amorphous gallium zinc oxide with an atomic Ga:Zn ratio of 1:5, O atom (bonded to 4 Zn; 3.33 Å from the defect) at an O vacancy holding one H (charge -1; as H on metal; the missing O was bonded to 4 Zn; nearest metals Zn at 1.6 Å, Zn at 1.8 Å, Zn at 1.8 Å, Zn at 2.5 Å and Zn at 3.4 Å); HSE06 on r²SCAN geometries (remark: such values missed their lab check; a learned potential made the glass; metals trap two of the electrons, and in HSE06 such forms are almost never as stable as charge +1); quadrupole coupling C_Q of ¹⁷O: 1.84 MHz
amorphous oxide with a metal composition of In:Ga:Zn = 1:4:1, O atom (bonded to 3 Ga; 3.33 Å from the defect) at an O vacancy (charge +2; the missing O was bonded to 1 In and 2 Ga; nearest metals Ga at 2.6 Å, In at 2.6 Å, Ga at 2.8 Å, Ga at 3.0 Å and Ga at 3.2 Å); r2SCAN (remark: such values missed their lab check; a learned potential made the glass); quadrupole coupling C_Q of ¹⁷O: 4.25 MHz; field-gradient asymmetry η: 0.74